When a surface Ru atom (bonded to 6 Al and 4 Ru, and to N of the adsorbate; 0.1 Å above the adsorbate-free surface's top heavy atom; one of 2 alike) beside adsorbed atomic N on bare RuAl(110) (coverage 1.00 per nm²) is calculated with r²SCAN+rVV10, the minimum bond distance r$_{min}$(Ru–Al) is 2.59 Å, the length of the longest ruthenium–aluminum bond is 2.70 Å, the shortest Ru–Ru bond is 2.86 Å, the maximum bond distance r$_{max}$(Ru–Ru) is 3.00 Å and the distance from surface Ru to the bonded N atom of the adsorbate is 1.85 Å.